r²SCAN run on Pd3Au3Cu2 (100) (Immm), 9.8 Å thick finished: ⟨dNN⟩ = 2.640 Å, extent of the slab's atomic coordinates along the surface normal = 7.884 Å, shortest interatomic contact = 2.564 Å
PBEsol run on Zr2TaMoC4 (P1), neutral Ta_Mo center, 32-atom simulation cell finished: DOS near EF (about ±0.4 eV) = 0.335 states/eV per atom
r2SCAN+SOC run on Sr3BiS4 (I4/mmm), neutral H_i center, 32 atoms per supercell, pure elements as reference (remark: doubtful: it includes the strain energy of another functional's geometry) finished: E_f = 0.7 eV
PBEsol+SOC run on Sc2RuCo (Fm-3m), (110) surface, 4.4 Å film finished: work function φ = 3.6 eV
MACE-MPA-0 (machine-learned potential) run on Y2Sc3GaN6 (C2/m), neutral O_i center, 36 atoms per supercell, pure elements as reference finished: E_f = -0.7 eV
HSE06 run on Ti3Sn5O16 (C2) finished: mixing energy relative to TiO2 and SnO2 in the Pbcn structure = 16.07 meV per atom
M11-L run on Si7C (Pm), P substituting for Si (site 5 of 7), 7.14% P finished: DOS near EF (about ±0.4 eV) = 0.195 states/eV per atom
PET-OMat-S (machine-learned potential) run on Co3PdNi2 (101) (P4/mmm), 4.9 Å thick finished: specific surface energy = 2.1 J/m²
TM run on In6AlP5Sb2 (R3m), S_P center (site 2 of 5), S doping level: 20% (remark: doubtful) finished: net spin magnetisation per cell = 0.120 μB, largest single-site spin moment (m_max) = 0.028 μB
BEEF-vdW run on AgGaTe2 (P-4m2), Pb substituting for Ag, 1 in 8 finished: energy of substitution = 0.5 eV
MACE-MPA-0 (machine-learned potential) run on IrIn2O6 (001) (P42/mnm), 19.7 Å thick finished: specific surface energy = 1.2 J/m²
GW (G0W0 from r2SCAN) run on GaAlSb2 (Pmn21) finished: calculated E_gap = 1.1 eV
r²SCAN run on Hf3Sn2Se5Te5 (P1), neutral Te interstitial, 30-atom cell finished: DOS near EF (about ±0.4 eV) = 0.261 states/eV per atom
r²SCAN run on Mg2GaGe (P21/m) finished: lattice parameter along the a axis = 5.226 Å, length of lattice vector b = 3.982 Å, c = 7.816 Å
PBEsol run on Cd6SSe4Te (C2) finished: calculated E_gap = 0.5 eV
LDA run on Pt4SSe4Te3 (P1) finished: DOS near EF (about ±0.4 eV) = 0.358 states/eV per atom
r2SCAN+D3(BJ) run on Hf4SnS10 (C2/m), sheet, 2-layer stack finished: average electron effective mass = 0.44 m0
PBEsol+DMFT run on WPt14Pd (P4/mmm) finished: largest lasting magnetic moment of any d shell in the paramagnetic regime = 0.065 μB, largest instantaneous d-shell moment m_inst = 0.748 μB
PBEsol run on TiCu3 (P63/mmc) finished: lowest optical-branch frequency at the BZ center (negative for an imaginary mode) = 60.45 cm-1
LDA run on WSnS2Se2 (Cm) finished: DOS near EF (about ±0.2 eV) = 0.331 states/eV per atom
r²SCAN run on Mg3MoN4 (C2/m), neutral Mg vacancy (site 2 of 2), 48-atom cell, from the pure elements finished: E_f = 6.5 eV
r²SCAN run on MnNi2Zn (110) (Fm-3m), 8.0 Å thick finished: ⟨dNN⟩ = 2.450 Å, extent of the slab's atomic coordinates along the surface normal = 6.339 Å, shortest interatomic contact = 2.399 Å
LAK run on Hf3ZrO (Pm-3m) finished: DOS near EF (about ±0.4 eV) = 0.627 states/eV per atom
r²SCAN run on Ti3Ag2Al (P4/mmm) finished: spin polarization P close to the Fermi level = 11.05 %, largest single-site spin moment (m_max) = 0.913 μB